Calculated properties

r²SCAN gives C-face 3C-SiC(111) terminated with 1/3 CN, 1/3 H and 1/3 SiH$_3$ under +0.8% strain an electron affinity χ of 5.82 eV.

r²SCAN predicts that the Si-terminated 3C-SiC(111) surface fully covered with Cl, F and H in a 1:1:1 ratio (ε = −2%) has an electron affinity χ of 5.43 eV.